Simulation summary

## ZnCd₃SeTe₃ (R3m), -0.75% (10-10) biaxial strain
r2SCAN results
lowest zone-center optical phonon frequency (negative if imaginary): 23.52 1/cm